First-principles data

PBEsol on HSE06 geometries gives Ge_{Al}–Si_{Al} in AlN (charge -1, spin 1/2, about Cs symmetry, nucleus: Al with 4 N at 1.87 to 1.90 Å, 5.12 Å from the atom with the most spin, mean of 2 alike) (remark: this charge is never the stable one) a quadrupole coupling eQVzz/h of ²⁷Al of 2.05 MHz and a net spin on the atom (in its Voronoi cell) of 0.006 electrons. DD-PBE0 on HSE06 geometries predicts that F_{O}–Mg_{Al} in sapphire (Al2O3) (charge -1, spin 1/2, about C1 symmetry, nucleus: Al with 5 O at 1.83 to 2.00 Å, 2.69 Å from the atom with the most spin) (remark: this charge is never the stable one) has a quadrupole coupling eQVzz/h of ²⁷Al of -3.88 MHz and a net spin on the atom (in its Voronoi cell) of 0.096 electrons.